compound & space group & case & method & remark & result \\
\hline
copper dialuminide & I4/mcm, no. 140 & Nb randomly substituted for Al, 11.9 defects per 100 lattice sites, i.e. 18% of the Al sublattice & r2SCAN on PBEsol geometries & - & DOS at E$_F$ 0.39 states/(eV atom) \\
ScBr$_3$* dissociation to ScBr$_2$* and Br* on the Al/Sc-terminated Al$_3$Sc(111) surface at a preadsorbed CH$_3$CH(CH$_2$)CH$_3$ coverage of 3.4 nm⁻² & - & lateral cell area: 1.16 nm² & rev-vdW-DF2 & this method missed its lab check on clean surfaces' barriers; the barrier may be too high, as the path starts above the reactants' lowest state; the saddle has no imaginary mode on a rigid slab; the layer rearranges into a higher form than its reference, and a lower one may exist; any barrier to entering the layer is left out & transition-state energy referenced to the vapour-phase reactant -0.83 eV \\
am-InGaZnO$_4$ & - & O vacancy with one H 2.5 Å away (charge 0; as H on metal; the missing O was bonded to 2 In and 2 Zn; the metals nearest to the vacant site are In at 2.3 Å, Zn at 2.4 Å, Zn at 2.4 Å, In at 2.8 Å and Zn at 2.9 Å) & LAK on r2SCAN geometries & not checked against measurements; a learned potential made the glass; it may ionize in a larger cell; this form is never the stable one in HSE06 & square root of the second central moment of the full EPR spectrum due to In, Ga and H hyperfine interactions 560.3 mT; standard deviation of the complete electron paramagnetic resonance line shape from hyperfine coupling to all indium, gallium and hydrogen nuclei but the single largest contributor 42.2 mT; effective fraction of the ~170-atom cell over which the spin is delocalised (participation ratio) 0.052 \\
an O vacancy with added N near the interface of amorphous SiO2 on amorphous InGaZnO4 & - & 5.6 Å into the amorphous SiO2 from interface 1 & HISS & one site in one model; a lower state of another sort isn't counted; the passivant doesn't stay bonded at the defect; includes a wider rearrangement of the stack; an unsure charge correction; its depth differs with its charge; not checked against measurements & energy released on binding a free N atom, with the Fermi level at the valence-band maximum of amorphous InGaZnO$_4$ 3.18 eV \\